cobalt disilicide in Fm-3m, #225, Nb hopping between interstitial positions by DFT-r2SCAN → Q_Bader(Nb), lowest-energy state 1.01 e, local magnetic moment on Nb in the most stable configuration 0 μ_B, relaxation volume Ω_rel of the lowest-energy state 17.4 Å^3, minimum Nb-Si distance in the ground state 2.51 Å, minimum Nb-Co distance in the ground state 2.64 Å
rhodium aluminide in Pm-3m, #221, vacancy-mediated Nb diffusion, Al-site substitutional–vacancy pair, vacancy also on the Al site by DFT-r2SCAN → Q_Bader(Nb), lowest-energy state 1.43 e, local magnetic moment on Nb in the most stable configuration 0 μ_B, relaxation volume Ω_rel of the lowest-energy state 0.8 Å^3, minimum Nb-Rh distance in the ground state 2.57 Å, minimum Nb-Al distance in the ground state 3.00 Å
niobium in place of an titanium atom in amorphous Ru50Ti50, averaged over sites by DFT-r2SCAN (remark: a learned potential made the glass) → Bader charge on the Nb atom 0.94 e, volume of the Bader basin of Nb 14.0 Å^3, magnetic moment per Nb atom 0 μ_B, nearest-neighbour distance from Nb 2.52 Å
MoN in Pnma, Nb migration by the vacancy mechanism, on Mo's site, paired with a vacancy of Mo, axes b < c < a by DFT-r2SCAN → q_Bader(Nb) at the transition state 1.83 e, μ(Nb) at the transition state 0.01 μ_B, V_rel (saddle point) 0.2 Å^3, minimum Nb-N distance at the transition state 2.14 Å, minimum Nb-Mo distance at the transition state 2.68 Å
Nb/1T-TiS2 monolayer with one upper-face S monovacancy (one Nb atom, no substrate), relaxed adsorption configuration, approached from below by r2SCAN+rVV10 → Bader charge on the Nb atom 0.99 e, shortest Nb-S distance 2.30 Å, shortest Nb-Ti distance 2.84 Å
Mo3Al in Pm-3n, Nb migration by the vacancy mechanism, on Mo's site, paired with a vacancy of Mo by DFT-r2SCAN → q_Bader(Nb) at the transition state 0.48 e, μ(Nb) at the transition state 0 μ_B, V_rel (saddle point) 2.4 Å^3, minimum Nb-Mo distance at the transition state 2.50 Å, minimum Nb-Al distance at the transition state 2.75 Å
PtAl2 in Fm-3m, Nb on Pt's site by DFT-r2SCAN → Bader charge on Nb -0.87 e, μ(Nb) 0 μ_B, Ω_rel 5.2 Å^3, minimum Nb-Al distance 2.63 Å